Calculated properties

We ran r²SCAN+rVV10 with HSE06 band edges on the F_S defect in triclinic DyPSSe3 in P-1 (under the most favorable growth conditions for the defect) and found that its defect formation energy at the valence band maximum (q = +1) is 0.78 eV, its defect formation energy at the valence band maximum (q = 0) is 1.49 eV and its defect formation energy at the valence band maximum (q = -1) is 2.62 eV.